First-principles data

According to r2SCAN, Mg4Sn5 [I4/mmm] has an ε$_{2}$^inter(0.5 eV) of 226, an ε$_{2}$^inter(0.75 eV) of 117, an ε$_{2}$^inter(1 eV) of 74, an ε$_{2}$^inter(1.25 eV) of 45, an ε$_{2}$^inter(1.5 eV) of 33 and an ε$_{2}$^inter(2 eV) of 17.
According to r2SCAN, BaCu$_{2}$ [I4$_{1}$/amd] has an ε$_{2}$^inter(0.5 eV) of 48, an ε$_{2}$^inter(0.75 eV) of 32, an ε$_{2}$^inter(1 eV) of 28, an ε$_{2}$^inter(1.25 eV) of 22, an ε$_{2}$^inter(1.5 eV) of 25 and an ε$_{2}$^inter(2 eV) of 13.